## NbW<sub>4</sub>Mo<sub>2</sub> (Fmm2), (010) surface plane, 8.9 Å thick
HSE results
work function: 4.8 eV

## Rh<sub>2</sub>Ni<sub>3</sub> (Immm), (001) surface plane, 6.4 Å thick
WC results
work function: 4.4 eV

## KRhF<sub>6</sub> (R-3m), (11-20) surface plane, 11.3 Å thick
TASK results
work function: 7.9 eV

## Pt<sub>2</sub>Ag<sub>3</sub> (I4/mmm), (101) surface plane, 8.3 Å thick
HSE12 results
work function: 4.6 eV

## Ag4Sn (I4/m), (110) surface, 13.8 Å film
MS-PBEl results
work function: 3.9 eV

## Ca<sub>3</sub>Zn<sub>2</sub>Ga (P4/mmm), (110) surface plane, 5.1 Å thick
DFT-LDA results
work function: 2.0 eV

## ZrNiGe half-Heusler, (110) surface plane, 10.3 Å thick
r2SCAN+rVV10 results
work function: 4.0 eV

## AuBi (Fddd), (001) surface plane, 11.6 Å thick
r²SCAN results
work function: 4.5 eV

## CoTeBr (Pmmn), freestanding sheet, layer count 1
PBEsol+SOC results
work function: 5.6 eV

## Ba<sub>2</sub>PtPd, (100) thin film, around 11 Å in thickness, indices relative to the ordered structure's axes
MS0 results
work function: 2.5 eV

## Nb<sub>2</sub>Au, (100) thin film, approx. thickness 8 Å, Ta instead of the outermost Nb
GGA-PBEsol results
work function: 3.9 eV

## RhNi<sub>4</sub>Cu<sub>4</sub> (I4/mmm), (110) surface plane, 10.7 Å thick
r²SCAN results
work function: 4.7 eV

## TiPt<sub>2</sub>Cu (I4/mmm), (100) surface plane, 3.9 Å thick
TASK results
work function: 4.7 eV

## BaGa4 (I4/mmm), (100) surface, 13.6 Å film
HSE results
work function: 3.5 eV

## ZrPd<sub>5</sub>In<sub>4</sub> (P4/mmm), (110) surface plane, 7.1 Å thick
r²SCAN results
work function: 4.4 eV

## Ag<sub>3</sub>Al (C2/m), (100) surface plane, 10.0 Å thick
r2SCAN+SOC results
work function: 4.2 eV